Computed values

Q: What does DFT (r2SCAN) give for SnRh₃Sr₂ (space group R3̄m)?
A: The Sr 4d projected DOS at the Fermi level (states/eV per Sr atom) is 0.19, the Rh 4d projected DOS at the Fermi level (states/eV per Rh atom) is 0.68, the Sn 5s projected DOS at the Fermi level (states/eV per Sn atom) is 0.031 and the Sn 5p projected DOS at the Fermi level (states/eV per Sn atom) is 0.46.

Task: estimate the DFT (r2SCAN) result for Ir₂MgSi (space group P4/mmm).
Answer: Ir 5d projected DOS at the Fermi level (states/eV per Ir atom) 0.44 and Si 3p projected DOS at the Fermi level (states/eV per Si atom) 0.12

Q: What does DFT (r2SCAN) give for CuPd₉Cr₂ (space group P4/mmm)?
A: The Cr 3d projected DOS at the Fermi level (states/eV per Cr atom) is 1.75, the Pd 4d projected DOS at the Fermi level (states/eV per Pd atom) is 1.28 and the Cu 3d projected DOS at the Fermi level (states/eV per Cu atom) is 0.29.

Task: estimate the DFT (r2SCAN) result for Ir₄CoFe (space group Cmc2₁).
Answer: Fe 3d projected DOS at the Fermi level (states/eV per Fe atom) 0.67, Co 3d projected DOS at the Fermi level (states/eV per Co atom) 1.11 and Ir 5d projected DOS at the Fermi level (states/eV per Ir atom) 0.94

Q: What does DFT (r2SCAN) give for VZn (space group P4/mmm)?
A: The V 3d projected DOS at the Fermi level (states/eV per V atom) is 0.82 and the Zn 3d projected DOS at the Fermi level (states/eV per Zn atom) is 0.016.

Q: What does DFT (r2SCAN) give for Ru₂FeNb (space group Fm3̄m)?
A: The Nb 4d projected DOS at the Fermi level (states/eV per Nb atom) is 0.27, the Fe 3d projected DOS at the Fermi level (states/eV per Fe atom) is 0.25 and the Ru 4d projected DOS at the Fermi level (states/eV per Ru atom) is 0.20.

Task: estimate the DFT (r2SCAN) result for MgPtAg (space group C2/m).
Answer: Pt 5d projected DOS at the Fermi level (states/eV per Pt atom) 0.19 and Ag 4d projected DOS at the Fermi level (states/eV per Ag atom) 0.045

Q: What does DFT (r2SCAN) give for Ta2CoP (space group Amm2)?
A: The Ta 5d projected DOS at the Fermi level (states/eV per Ta atom) is 0.84, the Co 3d projected DOS at the Fermi level (states/eV per Co atom) is 1.09 and the P 3p projected DOS at the Fermi level (states/eV per P atom) is 0.12.

Task: estimate the DFT (r2SCAN) result for La2Zn2Sn (space group P4/mbm).
Answer: La 5d projected DOS at the Fermi level (states/eV per La atom) 0.77, La 4f projected DOS at the Fermi level (states/eV per La atom) 0.078, Zn 3d projected DOS at the Fermi level (states/eV per Zn atom) 0.008, Sn 5s projected DOS at the Fermi level (states/eV per Sn atom) 0.032 and Sn 5p projected DOS at the Fermi level (states/eV per Sn atom) 0.16

Task: estimate the DFT (r2SCAN) result for Ga₂Ru₂BaC (space group P4/mmm).
Answer: Ba 5d projected DOS at the Fermi level (states/eV per Ba atom) 0.22, Ru 4d projected DOS at the Fermi level (states/eV per Ru atom) 0.29, Ga 4s projected DOS at the Fermi level (states/eV per Ga atom) 0.028, Ga 4p projected DOS at the Fermi level (states/eV per Ga atom) 0.24 and C 2p projected DOS at the Fermi level (states/eV per C atom) 0.097

Task: estimate the DFT (r2SCAN) result for Sn₆AuSr₂ (space group Amm2).
Answer: Sr 4d projected DOS at the Fermi level (states/eV per Sr atom) 0.36, Au 5d projected DOS at the Fermi level (states/eV per Au atom) 0.068, Sn 5s projected DOS at the Fermi level (states/eV per Sn atom) 0.038 and Sn 5p projected DOS at the Fermi level (states/eV per Sn atom) 0.34

Q: What does r²SCAN+rVV10 give for AgBrCl (space group Cm)?
A: The Ag 4d projected DOS at the Fermi level (states/eV per Ag atom) is 0.20, the Br 4p projected DOS at the Fermi level (states/eV per Br atom) is 0.28 and the Cl 3p projected DOS at the Fermi level (states/eV per Cl atom) is 0.19.

Task: estimate the r²SCAN+rVV10 result for Nb₂TaSe₄S₂ (space group Cm).
Answer: Ta 5d projected DOS at the Fermi level (states/eV per Ta atom) 0.62, Nb 4d projected DOS at the Fermi level (states/eV per Nb atom) 0.31, Se 4p projected DOS at the Fermi level (states/eV per Se atom) 0.062 and S 3p projected DOS at the Fermi level (states/eV per S atom) 0.067

Task: estimate the DFT (r2SCAN) result for Sc5Pt6Sn (space group Immm).
Answer: Sc 3d projected DOS at the Fermi level (states/eV per Sc atom) 0.47, Pt 5d projected DOS at the Fermi level (states/eV per Pt atom) 0.24, Sn 5s projected DOS at the Fermi level (states/eV per Sn atom) 0.075 and Sn 5p projected DOS at the Fermi level (states/eV per Sn atom) 0.46

Task: estimate the DFT (r2SCAN) result for CuIr₂La₂Si₃ (space group Amm2).
Answer: La 5d projected DOS at the Fermi level (states/eV per La atom) 0.93, La 4f projected DOS at the Fermi level (states/eV per La atom) 0.083, Ir 5d projected DOS at the Fermi level (states/eV per Ir atom) 0.22, Cu 3d projected DOS at the Fermi level (states/eV per Cu atom) 0.085 and Si 3p projected DOS at the Fermi level (states/eV per Si atom) 0.21

Task: estimate the DFT (r2SCAN) result for RhRu₃Y₂ (space group R3̄m).
Answer: Y 4d projected DOS at the Fermi level (states/eV per Y atom) 0.25, Ru 4d projected DOS at the Fermi level (states/eV per Ru atom) 1.12 and Rh 4d projected DOS at the Fermi level (states/eV per Rh atom) 0.61